Computed values

| Crystal | Space group | Theory | Atomic volume [Å3/atom] |
|---|---|---|---|
| ordered LiBr0.5Cl0.5 | P-4m2 | DFT (PBE) | 23.2 |